Simulation summary

r2SCAN run on BiC₂SbZr₄ in P-6m2, hexagonal finished: mean Bader charge (Zr) = 1.63 e, mean Bader charge (C) = -2.23 e, mean Bader charge (Bi) = -0.95 e, mean Bader charge (Sb) = -1.11 e
r2SCAN run on Cs₂Mo₅O₁₆ in C2/c, monoclinic finished: mean Bader charge (Cs) = 0.93 e, mean Bader charge (Mo) = 2.79 e, mean Bader charge (O) = -0.99 e
r2SCAN run on As₂Co₂Ni₃ in Ibam, orthorhombic finished: mean Bader charge (Co) = 0.15 e, mean Bader charge (Ni) = 0.10 e, mean Bader charge (As) = -0.30 e
r2SCAN run on La2Rh3AuGa4 in P-4m2 finished: mean Bader charge (La) = 1.61 e, mean Bader charge (Rh) = -1.03 e, mean Bader charge (Au) = -0.96 e, mean Bader charge (Ga) = 0.21 e